DFT results

transition state in the aqueous cleavage of the Zr-N bond of Zr(OH)3-NHZr(OH)3 (a cluster model of the oxidised surface of a nitride of Zr) by OH⁻, 3 further explicit waters, etchant at 1 mol/L, hydrolysis; at this point: Zr-N breaks; ωB97M-V/SMD//B3LYP-D4; Wiberg bond index of the Zr–N bond to the leaving group: 0.05; IAO partial charge of the central Zr: 1.74 e; q_IAO(leaving N): -1.00 e